Within r2SCAN, a (100)-oriented surface of Sm₃SiS₆Cl in P2₁, No. 4 (remark: 4f levels left out) is found to have an IP of 5.5 eV.
Within r2SCAN, a (130)-oriented surface of scandium titanium nitride (Sc₂TiN₃) in Immm, No. 71 is found to have a surface energy γ of 1.4 J/m^2.
Within HSE06+D3, PbS2 in P42/nmc is found to have a computed electronic band gap of 0.6 eV.
Within DD-r²SCANH with spin-orbit coupling, wurtzstannite Cu₂ZnGeS₄ is found to have an energy by which the lowest direct gap exceeds the band gap with the DD-r2SCANH functional of 0.00 eV.
Within r2SCAN, TiW3 in Immm is found to have an atomic volume of 16 Å^3/atom.
zinc blende MgSe was studied in the study of doping limits (r²SCAN+rVV10, against HSE06's band edges), where its lowest Fermi level attainable by p-type doping, referenced to the VBM equals 0.41 eV and its E_C − E_F at the n-type doping limit equals -0.70 eV.
Within r2SCAN, zirconium tantalum nitride (Zr₃TaN₂) in P2₁/m, No. 11 is found to have a net magnetization of 0.0 μ_B/atom.
Within HSE06, lithium beryllium phosphide (LiBeP) in P4/nmm, No. 129 is found to have a computed electronic band gap of 1.8 eV.
Ga₂GeTe in I4̄2d, No. 122 was studied in r2SCAN, where its theoretical density equals 5.31 g/cm3, its energy above the convex hull of competing phases equals -20 meV atom⁻¹ and its cohesion energy equals 3.20 eV per atom.
Within r2SCAN, Fe5Co4 in I4/mmm is found to have a formation energy per atom of -0.2 eV per atom.
cubic SrTiO₃ was studied in r²SCAN+U, where its computed electronic band gap equals 2.4 eV. Measurements on it find a band gap of 3.1 eV (cubic perovskite).
A (102)-oriented surface of α-AgSbS₂ in C2/c, No. 15 (against: InP) was studied in r²SCAN+rVV10, where its E_vac − E_VBM (semilocal DFT) equals 5.63 eV and its χ (semilocal DFT) equals 4.15 eV.
Within r2SCAN, a (112̄3)-oriented surface of corundum-type Ti₂O₃ in R3̄c, No. 167 is found to have a surface energy γ of 1.6 J/m^2.
Within r2SCAN, a (110)-oriented surface of silver rhodium sulfide (AgRh₂S₄) in Fd3̄m, No. 227 is found to have a surface energy γ of 0.9 J/m^2.
Within r2SCAN, Sr3V5O12 in Ia-3d is found to have a formation energy per atom of -2.9 eV per atom.
AgIn₃As₂Se₂ in P4̄m2, No. 115 was studied in HSE06, where its computed electronic band gap equals 0.5 eV.